| Formula | Space group | System | Theory | Result |
|---|---|---|---|---|
| Mo1 S4 V1 | C2/m | - | vdW-DF2 | density of states within about 0.4 eV of the Fermi energy 0.595 states/eV per atom |
| Ag2 Li7 Mg5 Ni4 | Cm | +1% biaxial (001) strain at constant perpendicular cell length | PBEsol | density of states within about 0.4 eV of the Fermi energy 0.422 states/eV per atom; total energy per atom referenced to zero strain 1.134 meV atom⁻¹; mean biaxial stress (tension positive) 1.192 GPa |
| Mo1 V11 | Immm | - | SOGGA11 | density of states within about 0.4 eV of the Fermi energy 1.672 states/eV per atom |
| Ca1 Ni3 O4 | Pm-3n | - | OFR2 | density of states within about 0.4 eV of the Fermi energy 0.329 states/eV per atom |
| Co1 Si1 Zr1 | Pnma | +3% biaxial (100) strain at constant perpendicular cell length | r2SCAN | density of states within about 0.4 eV of the Fermi energy 0.697 states/eV per atom; total energy per atom referenced to zero strain 33.51 meV atom⁻¹; mean biaxial stress (tension positive) 11.34 GPa |
| Cu7 La3 Pd2 | R-3m | - | r2SCAN | density of states within about 0.4 eV of the Fermi energy 0.543 states/eV per atom |
| Mo4GaTe4Se4 | F-43m | +1.5% biaxial strain in the (001) plane | PBEsol | density of states within about 0.4 eV of the Fermi energy 0.572 states/eV per atom; total energy per atom referenced to zero strain 1.545 meV atom⁻¹; mean biaxial stress (tension positive) 1.208 GPa |
| FeCoSi | Pnma | +1.2% biaxial strain in the (010) plane | N12 | density of states within about 0.4 eV of the Fermi energy 1.194 states/eV per atom; DOS spin polarization near EF -29.16 %; largest atomic spin magnetic moment 1.402 Bohr magnetons |
| Mg2 O8 V3 | C2/m | (001) in-plane biaxial strain of +1.5% | WC | density of states within about 0.4 eV of the Fermi energy 0.255 states/eV per atom; DOS spin polarization near EF 52.59 %; largest atomic spin magnetic moment 0.770 Bohr magnetons |
| RuCu3Al8 | C222 | - | LDA | density of states within about 0.4 eV of the Fermi energy 0.405 states/eV per atom |
| C2 Si1 V1 | P3m1 | +1% [11-20] uniaxial strain | LDA | density of states within about 0.4 eV of the Fermi energy 0.400 states/eV per atom |
| As1 In3 N1 Sb1 | Cm | - | PBEsol | density of states within about 0.4 eV of the Fermi energy 0.209 states/eV per atom; relative energy vs. the Cm ordering with 33% heteroatomic pairs -1.282 meV atom⁻¹ |